{"compound": "AgBaTeF", "space_group": "P4/nmm", "method": "r²SCAN+rVV10", "heat of formation [eV atom⁻¹]": -2.21}
{"compound": "InAl3As4", "space_group": "P-43m", "method": "r²SCAN+rVV10", "volumetric mass density [g cm⁻³]": 4.30, "formation energy ΔEcp relative to the most competing phases [meV/atom]": 10, "atomization energy per atom [eV atom⁻¹]": 3.80}
{"compound": "Hg2Sb3Br", "space_group": "C2/c", "method": "r²SCAN, of the electrons alone, at long wavelengths", "birefringence δ": 0.376, "refraction index": 3.609}
{"compound": "MgYLiSb2", "space_group": "P3m1, trigonal", "method": "HSE06", "calculated minimum vertical gap between the valence and conduction bands [eV]": 1.87}
{"compound": "Th3CuPO5", "space_group": "P3m1, trigonal", "system": "temperature: 300", "method": "Boltzmann equation in r²SCAN", "average lattice thermal conductivity at 300 K from the Boltzmann transport equation with r2SCAN [W/m-K]": 7.20, "r2SCAN phonon thermal conductivity κph in the direction of poorest heat conduction at 300 K [W/m-K]": 1.93, "κph anisotropy (most conductive over least conductive direction) at T = 300 K in r2SCAN": 5.1, "average frequency-normalised phonon broadening at 300 K at the r2SCAN level [%]": 2.1, "off-diagonal share of the lattice thermal conductivity at 300 K from r2SCAN Boltzmann transport [%]": 4}
{"compound": "RbSbB2O6", "space_group": "Cc", "method": "r²SCAN", "heat of formation [eV atom⁻¹]": -2.21}
{"compound": "PtSrLi", "space_group": "Pnma, orthorhombic", "method": "r²SCAN", "solar absorptivity of a planar surface [%]": 51, "−ε1/ε2 at 633 nm": 0.00, "reflectance (633 nm) [%]": 32, "luminous transmittance in daylight (10 nm film) [%]": 40, "reflectivity difference ΔR between polarisations at λ = 633 nm [points]": 10, "avg. imaginary dielectric constant from band-to-band transitions (800–2500 nm)": 20.0}
{"compound": "AlInSiS4", "space_group": "Fdd2, orthorhombic", "method": "r²SCAN", "calculated Kane energy EP of the lowest direct interband transition [eV]": 0.00}
{"compound": "PbRb2Sb4Te8", "space_group": "P2/m, monoclinic", "method": "r²SCAN+rVV10", "static dielectric constant κ": 75.8}
{"compound": "Sn14CuNa2As2", "space_group": "F-43m, cubic", "method": "r²SCAN", "mean atomic volume [A^3/atom]": 34.4}
{"compound": "YPtP", "space_group": "P-6m2", "method": "r²SCAN", "formation energy ΔEcp relative to the most competing phases [meV/atom]": -70, "total density of states (TDOS) at EF [per eV per atom]": 0.36}
{"compound": "AuCa2As", "space_group": "Fm-3m, cubic", "method": "r²SCAN", "net spin moment [μ_B/atom]": 0.00}